Calculated properties

Q: What does DFT (r2SCAN) give for CsC6O3NH4 in P2_1/c, monoclinic?
A: The energy of formation is -0.60 eV per atom.

Q: What does DFT (r2SCAN) give for Ag1 Rh2 Sn1 in Fm-3m, cubic?
A: The density is 11.32 g/cm³, the cohesive energy is 4.51 eV/atom and the states at Fermi level is 0.403 per eV per atom.

Task: estimate the DFT (r2SCAN) result for In15IrV15AsO64 in P1.
Answer: energy of formation -2.15 eV per atom

Task: estimate the DFT (r2SCAN) result for Hf1 Rb2 S5 Zn2 in Cmcm, orthorhombic.
Answer: net moment 0.00 μB per atom

Q: What does DFT (r2SCAN) give for Mo3OS5 in Cm?
A: The volume is 18.2 Å³ per atom.

Task: estimate the RPBE result for As7 Mo1 Re2(112) in I4/mmm, tetragonal (remark: on (112), next to Mo).
Answer: energy of H2's fragments side by side in RPBE -0.10 eV

Task: estimate the r²SCAN+rVV10 result for Ba2 Sb1(101) in I4/mmm, tetragonal.
Answer: work function 2.37 eV

Task: estimate the DFT (r2SCAN) result for ZnGaBr3 in P21/c.
Answer: energy of formation -0.83 eV per atom

Q: What does DFT (PBEsol) give for FeSi-type cobalt monogermanide?
A: The density is 9.17 g/cm³, the energy above competing phases is 7 meV/atom and the states at Fermi level is 0.25 per eV per atom.
When CoGe (Ni3Sn4 type, C2/m) is measured, the density is 8.24 g/cm³ (pycnometric).

Q: What does DFT (r2SCAN) give for lanthanum tungsten nitride(010) in Pna2_1, orthorhombic?
A: The surface energy is 1.43 J/m².

Q: What does DFT (r2SCAN) give for Sr2Pt8As in Amm2?
A: The net moment is 0.00 μB per atom.

Q: What does r²SCAN+rVV10 give for Cl1 Ga1 S4 Sb2 in P2_1/m, monoclinic?
A: The net moment is 0.00 μB per atom.

Q: What does DFT (r2SCAN) give for Co3 Pd2 Ru1 in P4mm, tetragonal?
A: The net moment is 1.36 μB per atom.

Task: estimate the DFT (r2SCAN) result for Ge8 Mo1 Sb1 Si7 Sn15 in P1, triclinic.
Answer: net moment 0.00 μB per atom

Q: What does DFT (r2SCAN) give for Ca3 Hf4 O12 Sr1 in R3, rhombohedral?
A: The bulk modulus is 163 GPa.

Q: What does DFT (r2SCAN) give for Ge3 O12 Te2 in P2_13, cubic?
A: The hole self-trapping energy is 0.91 eV, the depth of the self-trapped hole's level is 2.28 eV and the depth of the level of a hole self-trapped on O is 2.28 eV.